DFT results

- MgMoN2 [P63/mmc]: Kwant, on bands from HSE06 with spin-orbit coupling (remark: or less, for an indirect gap, without phonons) forward peak current density of the tunnel junction -6 log₁₀ of A/cm², tunnelling current density under 0.3 V reverse bias -6 log₁₀ of A/cm²
- LaSbTe [P4/nmm]: r2SCAN+rVV10 crystal density 6.92 g/cc, energy relative to the most stable decomposition products -91 meV atom⁻¹, atomisation energy per atom 4.67 eV per atom, density of states at the Fermi level 0.23 per eV per atom
- hafnium vanadium oxide (HfV<sub>2</sub>O<sub>6</sub>) [C2/m]: r2SCAN+DMFT at 600 K with no U on the anions, paramagnetic, at long wavelengths long-wavelength refractive index from DMFT 2.279
- Sc2CuSe [Pnma], temperature: 300: Boltzmann equation in PET-MAD, on a structure that the potential relaxed and DFT didn't average lattice thermal conductivity at room temperature from the Boltzmann transport equation with a machine-learned potential 4.73 W/mK, lattice thermal conductivity (LTC) along the highest-LTC direction, MLFF-based BTE, 300 K 5.66 W/mK, lattice thermal conductivity along the least conductive direction at room temperature (BTE, machine-learned potential) 3.47 W/mK, max/min LTC anisotropy at room temperature (MLIP-BTE) 1.63, mean lattice contribution to the thermal conductivity at room temperature with all elements monoisotopic (Boltzmann equation, machine-learnt potential) 4.80 W/mK, MLIP-predicted mean relative line width of the phonon modes at room temperature from the Peierls-Boltzmann equation 1.06 %
- potassium tin arsenide (KSnAs) [P6<sub>3</sub>mc]: r2SCAN+rVV10 largest principal value of the r2SCAN BTE lattice thermal conductivity tensor at room temperature 4.06 W/mK, Δκ<sub>L</sub>/κ<sub>L</sub> from natural to isotopically pure composition (r2SCAN+vdW, 300 K) 1.55 %
- cubic perovskite CsCaF3 [Pm-3m], temperature: 300: HSE06 hybrid DFT phonon thermal conductivity in the direction of highest conductivity at room temperature from HSE06 Boltzmann transport calculations 2.79 W/mK, mean phonon thermal conductivity κ<sub>ph</sub> at room temperature for isotopically pure material (Boltzmann transport, HSE06) 2.80 W/mK, HSE06-BTE ratio of four-phonon to total scattering for heat-conducting modes at room temperature 19.8 %, mean free path above which phonons carry half of the heat at room temperature (Boltzmann transport, HSE06) 4.2 nm, a-axis lattice thermal conductivity at room temperature (BTE, HSE06) 2.79 W/mK, κ<sub>lat</sub> along the b axis at room temperature from the phonon Boltzmann equation in HSE06 2.79 W/mK
- gadolinium manganese germanide (GdMn<sub>6</sub>Ge<sub>6</sub>) [P6/mmm]: r2SCAN+DMFT at 600 K with a fixed double counting resistivity change with the assumed scattering rate scaled by 0.1 4 %, paramagnetic PF (DMFT, 600 K) 0.1 μW/(cm K²), electronic contribution to the thermal conductivity of the paramagnetic phase at 600 K (DMFT) 7.9 W/mK
- intermetallic YMg<sub>4</sub>Pd [Pmma]: isotropic Eliashberg theory in r2SCAN superconducting critical temperature T<sub>c</sub> from the isotropic Eliashberg equations 0.0 K